DFT results

freestanding (101)-oriented ZrO₂ thin film 8 cation layers thick, cut from the ferroelectric orthorhombic Pca2_1 phase, polar axis: c, biaxial strain: +1.5%, adsorbates: none by HSE06 on r2SCAN+rVV10 geometries (remark: not checked against measurements; it may have no barrier to the lower form; only metastable; the k-mesh can miss a band edge) => ionization energy I at the face with positive polarization charge 5.99 eV, ionization energy (IE) at the face with negative polarization charge 7.35 eV, electron affinity (positive polarization face) 1.47 eV, electron affinity (negative polarization face) 2.83 eV, calculated E_gap (counting any surface states) 4.52 eV
clean AlN(101̄0) slab, C atom (in C2H6N; bonded to 3 H and N; one of 2 alike) of reacted SiH(NMe2)3 (split into C4H13N2Si (on Al and N) and C2H6N (on Al)), adsorbed at a surface density of 1.08 × 10¹⁴ per cm² by r2SCAN+rVV10 (remark: other products may be lower) => d(C–H) 1.10 Å, d(C–N) 1.45 Å, vertical offset Δz from the highest non-H atom of the pre-adsorption surface 2.5 Å